| formula | space group | system | functional | electron affinity χ [eV] |
|---|---|---|---|---|
| Cu2CdGeS3Se | Cm | (010) surface, 7.8 Å film | HSE06 hybrid DFT | 4.05 |